DFT results

Calculations on Co₄NaO₈ (I4/m) with r²SCAN yield a formation energy from the elements of -1.32 eV atom⁻¹.